Simulation summary

Compound & Space group & System & Theory & Remark & Result \\
\hline
anatase TiO2 & I41/amd & Al on Ti's site & r²SCAN with HSE06 band edges & a charge may not be stable; the carriers may be the host's own; the host's gap is unsure; the carriers probably lie mostly on the host's atoms; this method missed its lab check & transition level above valence band (+3/+2) 0.25 eV; transition level below conduction band (+3/+2) 3.38 eV \\
NbAs & I41md & free-standing 1.18 nm thick (001) film, 8 atomic layers, unlike faces with the top one Nb-terminated, with 8.3 O atoms/nm² adsorbed in an ordered layer on the top face, 300 K, current along the more conductive in-plane <100> axis, by projection on atomic spheres & r²SCAN & - & share of the ballistic conductance (layer 6 from the top, As) 2.0 %; share of the ballistic conductance (layer 7 from the top, Nb) 13.7 %; share of the ballistic conductance (layer 8 from the top, As) 12.1 % \\
(111) surface of silicon with one H atop every top-layer Si atom & - & etch step Cl(g) → Cl (on the site's own Si), with none of the surface's bonds parted (the first reaction of Cl• near the Si-Si back bond of (*Si)3SiCl), surface unit cell of 1.15 nm² & RPBE//r²SCAN+rVV10 & r2SCAN+rVV10 missed its lab check on barriers; a barrierless path may exist; a structure isn't fully relaxed; another bond may react more easily; its electronic state is in doubt; semilocal DFT tends to lower or remove radicals' barriers; the etchant has already bound at the start; the saddle may be that of another motion & activation barrier (from the start of the path) 0.27 eV \\
aqueous conversion of [TaF2(OH)4]⁻ (octahedral, singlet) to [TaOF2(OH)2(H2O)]⁻ (octahedral, singlet) & - & liquid water as the balancing species & LC-ωPBE-D3(BJ)/SMD//B3LYP-D4 with no outer waters & not checked against measurements & standard Gibbs energy change at 25 °C 2.5 kJ/mol \\
HfO₂:Sr (Pca2₁, 3.12% cation-site substitution, 1.56% of O sites vacant for charge balance) & - & biaxially strained (+2%) (001) film, one Hf₃₁SrO₆₃ special quasi-random supercell, monodomain state, direction 1 the long axis and direction 3 the polar axis, with P measured from fluorite & LDA & not checked against measurements & elastic constant C11 315 GPa; elastic constant C22 370 GPa; elastic constant C33 349 GPa; elastic constant C23 113 GPa; elastic constant C13 97 GPa; elastic constant C12 105 GPa \\
hydroxylated α-cristobalite SiO₂(101) (4.9 OH/nm², single silanols) & - & etch step (*NH)2(*O)SiF + HCl(g) → (*NH)2SiClF + *OH (HCl breaking the Si-O back bond; NH in place of two of the site's O neighbours), 1.63 nm² supercell & transition-state theory on RPBE//r²SCAN+rVV10 & r2SCAN+rVV10 missed its lab check on barriers & log10 of the rate of crossing the barrier in s⁻¹ (from the gas at 1 Torr, per free site, 25 °C) -33.6; log10 of the rate of crossing the barrier in s⁻¹ (from the gas at 1 Torr, per free site, 250 °C) -18.2; log10 of the rate of crossing the barrier in s⁻¹ (from the gas at 1 Torr, per free site, 600 °C) -10.0; log10 of the rate constant of crossing the barrier in s⁻¹ (from the adsorbed state, 25 °C) -25.9 \\
cuprite cuprous oxide & - & As atom occupying a Cu lattice site (As_Cu) & r²SCAN & this charge state isn't settled & Bader charge of the As atom (defect charge +2) 0.63 e \\
gaseous Sn(NEt2)2 & - & - & ωB97M-V//PBE0-D3(BJ) & - & ground-state spin multiplicity 1 \\
a single Rh adatom on Cu(111) & - & - & RPBE & the same calculation in r2SCAN+rVV10 missed its lab check on barriers; functionals disagree on its spin & hopping diffusion barrier in the easiest direction 0.032 eV \\
IGZO (InGaZnO₄) & P2/m & O vacancy next to a Sn atom occupying a Ga lattice site (V_O–Sn_Ga), cation-ordered structure, O site coordinated by 2 Ga + 2 Zn, average distance 1.99 Å, total magnetic moment 0 μB for q = +3 and 1 μB for q = +2, metastable configuration for q = +3 & DD-r²SCAN & one charge is never the lowest (negative U); the pair isn't bound at some charges; such values missed their lab check & relaxation energy (charge +3, from the geometry of charge +2) 1.34 eV; Huang Rhys factor (charge +3, from the geometry of charge +2) 67; effective phonon energy (charge +3, along the +3/+2 configuration coordinate) 17 meV; relaxation energy (charge +2, from the geometry of charge +3) 1.57 eV; Huang Rhys factor (charge +2, from the geometry of charge +3) 63; effective phonon energy (charge +2, along the +3/+2 configuration coordinate) 22 meV \\
gaseous Nb(CH3O)F4 & - & - & ωB97X-D3(BJ) & - & dipole moment 3.66 D \\
gaseous VCl⁺ & - & quartet, cation of: vanadium monochloride & ωB97X-D3(BJ) & - & V-Cl distance 2.126 Å \\
isolated Ir atom adsorbed on the clean α-Al₂O₃(0001) surface & - & - & transition-state theory on HSE06//r²SCAN+rVV10 with r²SCAN+rVV10's prefactor & the same calculation in r2SCAN+rVV10 missed its lab check on barriers; assumes that the spin changes freely along the path & rate per path of hopping in the easiest direction (25 °C) 3.1e+06 s⁻¹; rate per path of hopping in the easiest direction (100 °C) 5.5e+07 s⁻¹; rate per path of hopping in the easiest direction (250 °C) 1.4e+09 s⁻¹; rate per path of hopping in the easiest direction (400 °C) 8.8e+09 s⁻¹ \\
bare RuAl(110) & - & O atom (bonded to C and Si, and to Ru of the surface) of intact adsorbed SiMe3(OMe), coverage 1.00 per nm² & r²SCAN+rVV10 & at best metastable, as a reacted form is lower & bond length O-C 1.43 Å; bond length O-Si 1.70 Å; bond length O-Ru (to the surface) 2.34 Å; height above the adsorbate-free surface's top heavy atom 2.4 Å \\
bcc Mo(110)/Ti-terminated rocksalt TiN(111)/bcc Mo(110) heterostructure with a TiN thickness of 7 atomic planes & - & stacking listed from the bottom, 10:9:10 coincidence supercell, up to 0.9% strain, close-packed rows aligned & r²SCAN + Landauer transport & this method missed its lab check on sharp joins of pure metals; an idealized interface & specific resistance 2.33 fΩ m²; mean electron reflection probability 72.7 %; Landauer conductance per area 0.3121 ×10¹⁵ S/m² \\
a single Mo adatom on Ru(0001) with Ti in a quarter of its top layer & - & - & r²SCAN+rVV10 & not checked against measurements; the added element's arrangement is assumed & hopping diffusion barrier in the easiest direction 1.605 eV \\
B2 TlMg & - & cell and coordinates from the r²SCAN meta-GGA & HSE06 + Boltzmann transport with a constant mean free path & the same calculation in r2SCAN missed its lab check & ordinary weak-field Hall coefficient at 295 K (negative if electron-like) -0.638 ×10⁻¹⁰ m³/C \\
Mo(CH₂CHCHCH₂)₃* + O* -> Mo(CH₂CHCHCH₂)₂* + CH₂CHCH(CH₂)O* on Mo (110) & - & - & rev-vdW-DF2 & this method puts whole depositions too far uphill & reaction energy (each species adsorbed separately) 1.00 eV \\
decomposition of surface-bound CHCHCHCHC(C)O to surface-bound CCHCHCHC(C)O and hydrogen adatom on Ir(211) & - & - & rev-vdW-DF2 & - & C-H distance in the transition state (breaking bond) 1.49 Å; magnitude of the transition state's imaginary frequency (rigid slab) 836 cm-1; net Bader charge on the adsorbate in the transition state -0.86 e; zero-point correction to the forward barrier -0.12 eV \\
the reaction H2* → 2 H* on Al-terminated θ-CuAl2(001) & - & - & RPBE//rev-vdW-DF2 & - & activation barrier from the adsorbed reactant 0.73 eV; energy of the transition state relative to the gas-phase reactant 0.74 eV \\
the gas-phase ion-pair formation e⁻ + MoCpH(CO)3 → MoH(CO)3⁺ + Cp⁻ + e⁻ & - & - & r²SCAN-D4//ωB97X-D3(BJ) & not checked against measurements & thermochemical threshold energy at 0 K 10.45 eV \\
aluminum nitride (AlN) & - & nitrogen–aluminum divacancy (V_N–V_Al), charge state -2 & r²SCAN & the vacancy's electrons may be shared out unevenly & Bader charge of Al (mean over 4 atoms 3.2 Å from the defect's centre) 2.39 e; Bader charge of N (mean over 2 atoms 3.2 Å from the defect's centre) -2.41 e; Bader charge of Al (mean over 2 atoms 3.6 Å from the defect's centre) 2.40 e; Bader charge of N (mean over 2 atoms 3.6 Å from the defect's centre) -2.41 e; Bader charge of Al (mean over 2 atoms 3.9 Å from the defect's centre) 2.40 e \\
zirconium disilicide (ZrSi₂) & Cmcm & Zr–Si vacancy pair & r²SCAN & not checked against measurements; a lower path may exist & migration volume (along a) 1.0 Å³; Vineyard attempt frequency (along a) 57 THz; magnitude of the saddle's imaginary frequency (along a) 3.1 THz \\
polar orthorhombic (Pca21) ZrO2 with Mg on 3.12% of the cation sites and compensating vacancies on 1.56% of the O sites & - & (111) film at -3% biaxial strain, one quasi-random Zr31MgO63 cell, uniform polarization reversal through the tetragonal structure & r²SCAN+rVV10 & not checked against measurements; the tetragonal structure is distorted; the reversed state isn't stable & barrier to reach the tetragonal phase 22.2 meV per formula unit \\